Simulation summary

formula	system	theory	remark	⁷¹Ga quadrupolar coupling constant C_Q [MHz]	quadrupolar asymmetry parameter η$_Q$
a-InGaZnO$_4$ (cooling rate 3 K/ps)	Ga atom (bonded to 5 O at 1.85 to 2.04 Å), defect-free quenched configuration #5	DFT (r2SCAN)	such values missed their lab check; a learned potential made the glass	11.0	0.85